Calculations on InAl4PSb4 (space group I-4) with TASK yield a calculated lowest direct bandgap of 2.336 eV.
Calculations on an Ir-on-Pt substitution (IrPt) (next to 6 Pd and 6 Pt) in monoclinic Pd3Pt2Y (space group C2/m, #12) (1 in 12) with r²SCAN yield a D(E) averaged from about 0.4 eV below to about 0.4 eV above E_F of 0.760 states/eV per atom.
Calculations on a Ga-on-Si substitution (GaSi) in monoclinic In2Ag2SiS6 (space group Cc, #9) (1 in 4) with PBEsol yield a substitution energy E_sub of 1.29 eV.
With EAM (force field), we obtain for the monoclinic CuNi2 (001) surface (space group C2/c, #15) (6.1 Å film) a surface formation energy of 1.63 J/m^2.
With HSE06, we obtain for a Pt-on-Mo substitution (PtMo) in GaMo2C MAX phase (1 in 16) a D(E) averaged from about 0.4 eV below to about 0.4 eV above E_F of 0.392 states/eV per atom.
Calculations on a Si-on-As substitution (SiAs) in hexagonal Sr5As3 (space group P63/mcm, #193) (1 in 12) with HSE06 yield a substitution energy E_sub of 2.17 eV.
With PBEsol, we obtain for a neutral Sb vacancy (VSb) (site 7 of 7) in orthorhombic Ga3In4Sb7 (space group Imm2, #44) (28-atom cell, from the pure elements) a formation enthalpy of 2.09 eV.
Calculations on α-FeSi2 with HSE06 yield a D(E) averaged from about 0.4 eV below to about 0.4 eV above E_F of 0.284 states/eV per atom.
With r²SCAN, we obtain for monoclinic In8P3Sb5 (space group Cm, #8) an atomic volume of 31.5 Å^3/atom.
With EAM (force field), we obtain for triclinic NiMo4W (space group P-1, #2) a VRH shear modulus G of 108.2 GPa, a VRH Young's modulus of 280.0 GPa, a Poisson's ratio (Voigt–Reuss–Hill average) of 0.294, a v_L (polycrystal) of 5.709 km/s, a transverse elastic wave velocity in the polycrystal of 3.082 km/s and a θ_D from elastic constants of 413.3 K.
With r²SCAN, we obtain for GaAl6As7 (space group I-4m2) a calculated largest eigenvalue gap in the neighborhood of the Fermi level of 1.783 eV and a calculated highest occupied to lowest unoccupied eigenvalue gap of 1.783 eV.
With BEEF-vdW, we obtain for tetragonal CuPdV3 (space group I4mm, #107) a D(E) averaged from about 0.4 eV below to about 0.4 eV above E_F of 0.943 states/eV per atom.